DFT results

DFT-HSE06 gives the complex formed by the Co interstitial and a C substitutional in diamond cubic Si (charge 0, spin 1/2, about C2v symmetry, nucleus: Si with 4 Si at 2.35 to 2.46 Å and 1 Co at 2.66 Å, 2.66 Å from the atom with the most spin, mean of 4 alike) (remark: rough, as it's sensitive to the k-mesh; the isotropic part lacks core polarization) a ²⁹Si principal hyperfine coupling constant (smallest in magnitude) of -3.26 MHz, a ²⁹Si A-tensor principal component of second-largest magnitude of -8.29 MHz and a largest-magnitude principal value of the ²⁹Si hyperfine tensor of -9.68 MHz.